Bi at the Σ9 symmetric tilt grain boundary with [1-10] tilt axis and (114) habit plane in fcc Cu, area per solute atom of 1.08 nm² | DFT-r2SCAN (remark: this method missed its lab check) | E_seg at the most favorable segregation site, relative to a substitutional site in bulk Cu (negative if bound): -0.97 eV